Computed values

rev-vdW-DF2 gives the band of the O-H stretch of hydrogen-bonded OH bonded to Si (one mode per cell) at the reacting site after the step O-H* + O-MoCl4* → (O)2MoCl3* + HCl (earlier: MoCl5 binds at O-H and loses Cl as HCl) on a-SiO₂ (4.1 OH/nm²) (1.5 nm² cell) (remark: one small patch, and a learned potential made the glass; the product may have lower forms) an average length of the stretching bonds of 0.988 Å.

GGA-PBEsol gives the band of the symmetric B-H stretch of BH2 bonded to two Si (one mode per cell) at the reacting site after the step B2H6(g) → BH3* + BH3(g) (at the two atoms of one dimer (bare Si and bare Si)) on otherwise H-covered Si(001)-2×1 (2.4 nm² cell) (remark: the product may have lower forms) an average length of the stretching bonds of 1.210 Å.